Within r²SCAN, Ba$_{3}$Cu$_{2}$Si$_{4}$ (barium copper silicide) in #12 is found to have a lattice constant a of 12.48 Å, a lattice constant b of 4.110 Å and a lattice constant c of 8.872 Å.